{"formula": "Ca2PtBi", "sg": "P4/mmm", "xc": "r2SCAN+rVV10", "permittivity at 633 nm (ε1)": -5.5, "permittivity at 633 nm (ε2)": 12}
{"formula": "tetragonal NbRh₅Zn₂", "sg": "No. 139", "xc": "r²SCAN", "permittivity at 633 nm (ε1)": -0.76, "permittivity at 633 nm (ε2)": 40}
{"formula": "tetragonal ZrCu₄Zn₄", "sg": "No. 139", "xc": "r²SCAN", "permittivity at 633 nm (ε1)": -4.4, "permittivity at 633 nm (ε2)": 25}
{"formula": "tetragonal Nb₂Rh₉Ga", "sg": "No. 123", "xc": "r²SCAN", "permittivity at 633 nm (ε1)": 0.52, "permittivity at 633 nm (ε2)": 40}